First-principles data

r2SCAN+rVV10 run on Rh(111) grown on WS2(0001) (remark: this method failed a lab check: work of separation) finished: work of separation per unit area = 1.41 J/m²
r2SCAN with HSE06 band edges run on In on ZnS(110) (remark: this method failed a lab check: a barrier's change between two contacts on one III–V crystal; this method failed a lab check: a barrier's change between two nitrides or other such compounds on Si or Ge) finished: barrier height ΦBn = 1.28 eV, barrier height ΦBp = 2.08 eV [experiment: In on ZnS: Schottky barrier for electrons 1.5 eV (300 K, n-type, highest reported value)]
r2SCAN+rVV10 run on WTeS/HfSSe vdW heterojunction finished: Eb = 15.7 meV Å⁻², d_int = 3.40 angstrom, interfacial dipole shift = -0.00778 eV
r2SCAN+rVV10 run on Ag(110) grown on Cu2GeSe3(010) (remark: this method failed a lab check: work of separation) finished: work of separation per unit area = 1.19 J/m²
r2SCAN+rVV10 run on P4/mbm V3B2(100) on Pbca PdSe2(001) (remark: this method failed a lab check: work of separation) finished: work of separation per unit area = 3.58 J/m²
r2SCAN+rVV10 run on Fm-3m Ir2P(110) on Fm-3m Rh2P(110), fit 2 finished: work of separation per unit area = 4.65 J/m², d_min (film–substrate) = 2.38 angstrom, contact potential difference Φ(Ir2P) − Φ(Rh2P) = 0.261 eV
r2SCAN+rVV10 with HSE06 band edges run on NaF(100)/Ar(100) finished: Ev(NaF) - Ev(Ar) = 2.63 eV, Ec(NaF) - Ec(Ar) = 1.05 eV
r2SCAN+rVV10 with HSE06 band edges run on GaSe(0001) (P6_3/mmc) covered by Ru2Si(001) (remark: this method failed a lab check: a barrier's change between two metals on one substrate) finished: barrier height ΦBn = 0.493 eV, barrier height ΦBp = 1.30 eV